DFT results

When NiAsO4 (space group P21/c) is calculated with r2SCAN+U, the energy of the lowest non-altermagnetic order relative to the lowest altermagnetic order is -73.3 meV per magnetic atom.
When InVO₃ (space group R3c) is calculated with r2SCAN+U, the energy of the lowest non-altermagnetic order relative to the lowest altermagnetic order is -14.2 meV per magnetic atom.